Simulation summary

Within RPBE + Boltzmann transport with electron-phonon scattering, L21 SnNi2Mg (remark: the same calculation in r2SCAN missed its lab check) is found to have an electron-phonon resistivity ρ_e-ph at T = 295 K of 9.72 uOhm cm and an EMFP at 295 K (ρλ product / phonon-limited resistivity) of 8.75 nm.
Within transition-state theory on r²SCAN+rVV10, 1-octanethiol adsorbed on methylated amorphous SiO2 with 2.8 Si-CH3/nm² and 1.4 OH/nm² (model of SiOCH) (2.90 nm² supercell) (remark: not checked against measurements; one patch of a glass that a learned potential made; the slab may have a lower form) is found to have an Arrhenius E_des for intact molecular desorption at 250 °C of 0.77 eV, a log10 of the prefactor of molecular desorption in s⁻¹ at 250 °C of 18.7, a log10 of the rate coefficient for molecular desorption in s⁻¹ at 150 °C of 9.5, a log10 of the rate coefficient for molecular desorption in s⁻¹ at 250 °C of 11.3 and a log10 of the rate coefficient for molecular desorption in s⁻¹ at 350 °C of 12.5.
Within DFT-r2SCAN, an O atom (bonded to 2 In and 2 Ga; 3.40 Å from the defect) at an O vacancy holding one H (charge -1; as H on metal; the missing O was bonded to 1 In and 3 Ga; nearest metals In at 2.0 Å, Ga at 2.1 Å, Ga at 2.2 Å, Ga at 2.4 Å and Ga at 3.2 Å) in a-In-Ga-O (cation ratio In:Ga = 1:2) (remark: such values missed their lab check; a learned potential made the glass; metals trap two of the electrons, and in HSE06 such forms are almost never as stable as charge +1) is found to have a ¹⁷O quadrupole coupling constant (C_Q) of 4.05 MHz and an EFG tensor asymmetry of 0.39.
Within DFT-r2SCAN, an O atom (bonded to 2 In, 1 Ga and 1 Zn; 2.87 Å from the defect) at an O vacancy holding two H (charge +2; as one H on metal and a hydroxyl; the missing O was bonded to 2 Ga and 1 Zn; nearest metals Ga at 1.9 Å, Ga at 1.9 Å, Zn at 2.6 Å, In at 3.6 Å and Ga at 3.8 Å) in amorphous InGaZnO4 of low density (5.24 g/cm³) (remark: not checked against measurements; a learned potential made the glass; without the cell's charged background, about 0.2 eV higher per unit of positive charge; with the core hole its sign may differ) is found to have a ΔE_B(O 1s, initial state) with respect to the pristine-film O average of 0.23 eV and an initial-state O 1s core-level shift (CLS) from the same atom's binding energy in the pristine structure of 0.22 eV.
Within RPBE ΔSCF on r²SCAN+rVV10 geometries, a C atom (in C4H12N, which has no bond to the surface; bonded to 2 H, N and C) of reacted BuNH2 (turned into C4H12N (with H from the slab, with no bond to the surface)) on TiN(111) with a complete O monolayer at the would-be N positions and 1/3 ML of H bound to O (adsorbed at a surface density of 1.08 × 10¹⁴ per cm²) (remark: its lab check passed, but had no case like this; an idealized termination; other products may be lower; a charge-transfer final state, so the main line may lie higher) is found to have a binding energy of the C 1s photoemission line (zero at the Fermi level, calibrated using one measured line) of 287.90 eV.
Within HSE06 on r²SCAN+rVV10 geometries, a T-phase (P42/nmc) Hf0.5Zr0.5O2 (110) film with 4 layers of metal ions and vacuum on both sides (indexing cell 3.6 × 3.6 × 5.2 Å, alternate-plane Hf/Zr order, substitution per face: 2 × (2 F for one O) per 26 Å²) (remark: not checked against measurements; the film left that phase as it relaxed, and what it became depends on the search) is found to have a slab excess energy over the bulk crystal and isolated HF and H2O at 0 K, divided by the combined area of both faces of -1.613 J/m2, a relative energy ΔE with the bulk m-phase (P21/c) and isolated HF and H2O at 0 K as reference states of -535.4 meV per cation and an absolute difference in E_vac between the top and bottom surfaces of 0.00 eV.
Within collision-limit rate theory on r²SCAN-D4//ωB97X-D3(BJ), the gas-phase insertion AlCl3 + SiCl2 → Al(SiCl3)Cl2 (remark: the same calculation in ωB97M-V missed its lab check on rates; no saddle was found, and the real rate may be far lower; may be far slower at low pressure) is found to have an upper bound on log10 k_HPL at 100 °C (k in cm³/molecule/s) of -9.5, an upper bound on log10 k_HPL at 200 °C (k in cm³/molecule/s) of -9.5, an upper bound on log10 k_HPL at 300 °C (k in cm³/molecule/s) of -9.4 and an upper bound on log10 k_HPL at 400 °C (k in cm³/molecule/s) of -9.4.
wurtzite GaN with Mg on 25% of the cation sites and Nb on 12.5% of the cation sites (stress-free, one quasi-random Ga30Mg12Nb6N48 cell) was studied in DFT-HSE06 (remark: the same calculation in r2SCAN+rVV10 missed its lab check), where its electronic dielectric constant in the basal plane equals 5.34 and its electronic contribution-only relative permittivity ε_∞,33, 3 ∥ c equals 5.52.
A Mg dopant on a Ga site in β-gallium oxide (charge state 0, total spin 1/2, Ga site with CN = 6 (avg. Ga–O 2.00 Å), point group ≈ C1) was studied in DFT-HSE06, where its net spin magnetization summed over all Ga sites equals -0.02 electrons, its net spin magnetization summed over all Mg sites equals 0.00 electrons and its net spin magnetization summed over all O sites equals 1.02 electrons.
A surface Hf atom (bonded to 6 O, and to C of the adsorbate; 1.5 Å below the adsorbate-free surface's top heavy atom) beside intact adsorbed InMe3 on monoclinic HfO2(-111) hydroxylated to 2.3 bridged and 2.3 terminal OH groups/nm² (adsorbed at a surface density of 0.76 × 10¹⁴ per cm²) was studied in r²SCAN+rVV10, where its smallest bond length d(Hf–O) equals 2.09 Å, its d_max(Hf–O) equals 2.23 Å and its Hf(surface)-C(adsorbate) bond distance equals 2.41 Å.
single Sb atom on freestanding monolayer 1H-MoSe2 with a V_Mo defect was studied in rev-vdW-DF2 on r²SCAN+rVV10 geometries (remark: the same calculation in r2SCAN+rVV10 missed its lab check; the top is a crossing of two electronic states), where its saddle-point energy for passing through, measured from the free-atom limit equals -1.76 eV and its energy change from an adatom on the pristine sheet to the transition state for crossing the sheet equals -1.41 eV.
Within optB88-vdW//rev-vdW-DF2, the dissociation step *CH3C(CH2)O → *CH3CO + *CH2 on the (110) facet of Mo (remark: not checked against measurements) is found to have a ΔE of reaction with adsorbates at infinite separation of -0.15 eV.